Simulation summary

crystal	system	method	remark	net Co GPC at 300 °C [atoms/nm²]	net Si GPC at 300 °C [atoms/nm²]	net Co GPC at 400 °C [atoms/nm²]	net Si GPC at 400 °C [atoms/nm²]
thermal ALD cycle Co(CH2CHCH2)(CO)3 → purge → SiHCl3 → purge → H2 → purge for CoSi2 on the Co/Si-terminated (110) surface of CoSi2	doses: 10 Pa for 2 s then 100 Pa for 10 s then 100 Pa for 10 s, with 5 s purges	a mean-field microkinetic model on optB88-vdW//rev-vdW-DF2 (worse than guessing on published processes)	this model missed its lab check; the model has no sink for the precursor's carbon, so any that stays limits growth; some by-products' volatility is assumed; self-limited growth, off the film's composition, with solid C favoured	0.25	0.021	0.56	0.00